[r²SCAN] Pb₂Si₄CGe₅ [P3m1]: density of states within about 0.4 eV of the Fermi energy = 0.305 states/eV per atom
[PBE] intermetallic LiFe₆Ga₄ [R-3m], (0001) in-plane biaxial strain of -3%: density of states within about 0.4 eV of the Fermi energy = 0.519 states/eV per atom, spin polarization near the Fermi level = -31.28 %, maximum local spin moment = 2.043 μB
[PBE] TaSi₇C₈ [P3m1]: density of states within about 0.4 eV of the Fermi energy = 0.140 states/eV per atom
[LAK] TaSiC2 [P3m1], P3m1 order with 25% unlike pairs: density of states within about 0.4 eV of the Fermi energy = 0.207 states/eV per atom
[r²SCAN] vanadium niobium oxide VNbO₄ [P2₁], spin-unpolarized: density of states within about 0.4 eV of the Fermi energy = 0.745 states/eV per atom
[PBEsol] strontium silicide Sr₅Si₃ [I4/mcm] (remark: doubtful): density of states within about 0.4 eV of the Fermi energy = 0.489 states/eV per atom
[PBE] HfCd2 [P63/mmc], +1% biaxial strain in the (0001) plane: density of states within about 0.4 eV of the Fermi energy = 0.964 states/eV per atom, strain energy per atom = 2.518 meV/atom, mean in-plane stress σ∥ (positive = tensile) = 1.559 GPa
[LDA] hafnium titanium vanadium oxide HfTiV₂O₈ [Imm2], (001) in-plane biaxial strain of -0.8%: density of states within about 0.4 eV of the Fermi energy = 0.364 states/eV per atom, spin polarization near the Fermi level = 68.26 %, maximum local spin moment = 0.744 μB, strain energy per atom = 1.897 meV/atom, mean in-plane stress σ∥ (positive = tensile) = -3.419 GPa
[PBEsol] molybdenum gallium telluride Mo₄GaTe₈ [F-43m], (001) in-plane biaxial strain of +2% (remark: doubtful: the average over energy may be far from the value at the Fermi level itself, and can even change the other way): density of states within about 0.4 eV of the Fermi energy = 0.397 states/eV per atom, spin polarization near the Fermi level = -20.07 %
[LDA] Zr₂S₃Te [Pmn2₁], (010) in-plane biaxial strain of -2% (remark: doubtful): density of states within about 0.4 eV of the Fermi energy = 0.420 states/eV per atom
[LAK] iridium nickel silicide Ir₃NiSi₈ [Pmmm]: density of states within about 0.4 eV of the Fermi energy = 0.253 states/eV per atom
[rev-vdW-DF2] tungsten molybdenum nitride WMoN₂ [P3m1], ordered P3m1 structure with 6% unlike-atom pairs: density of states within about 0.4 eV of the Fermi energy = 0.382 states/eV per atom, configurational energy relative to the ordered P3m1 structure containing 12% unlike pairs = 2.781 meV/atom